formula & symmetry & system & method & remark & result \\
\hline
Pd5AuTe & P4/mmm & (101) surface & r2SCAN meta-GGA & - & WF 4.68 eV \\
ordered Zr$_{0.5}$Ti$_{0.5}$S$_3$ & Pm, no. 6 & - & HSE06+D3 & - & calculated direct gap E$_g$^dir 1.48 eV; calculated band gap including spin-orbit coupling 1.44 eV; density 3.70 g/cc; energy relative to competing phases 19 meV per atom \\
Sr24Nb15O60(SeO4) & R3m & - & r2SCAN meta-GGA & the magnetic order is undecided & magnetic moment per atom 0.01 μB/atom \\
Sc$_2$CoAgSn$_2$ & P3m1, no. 156 & - & r2SCAN+rVV10 & - & magnetic moment per atom 0.00 μB/atom \\